Simulation summary

Ba2SiSSe3 in P21/m by SevenNet-l3i5+D3(BJ) (machine-learned potential) => formation enthalpy -1.6 eV/atom
BaSrLaFeO6 in F-43m by WC (remark: not the ground state) => highest spin magnetic moment among all atomic sites 2.358 μ_B
AuSbO2 in C2/m by SevenNet-l3i5 (machine-learned potential) => VRH shear modulus G 15.87 GPa, isotropic Young's modulus in the Voigt–Reuss–Hill (VRH) scheme 41.44 GPa, highest Γ-point phonon frequency of the simulation cell 606.9 cm⁻¹, Poisson's ratio (Hill) 0.305, aggregate compressional wave velocity V_P 2.636 km s⁻¹, polycrystalline shear wave velocity 1.396 km s⁻¹
RbSmO2 in R-3m, under uniaxial strain of -0.75% in the [0001] direction by PBEsol => mean ε_trans 0.134 %
Ru2PtNiN in P4/mmm, at 10 GPa by r²SCAN => lattice parameter a 3.927 angstrom, unit cell dimension c 3.810 angstrom, D_calc 13.28 g/cm3, mean nearest-neighbour distance 2.095 angstrom, average Ru-site bond length (2 nearest neighbors) 1.963 angstrom
Li2InNiF8 in Cmmm by HSE06 => maximum first-shell Ni–neighbour separation r_max 1.936 angstrom
Ga3AlSe3S in P3m1 by rev-vdW-DF2 => calculated direct band gap 1.026 eV
U2Cr3Si in P63/mmc by MS0 => electronic DOS in a window of about ±0.4 eV centered on the Fermi energy 1.330 states/eV per atom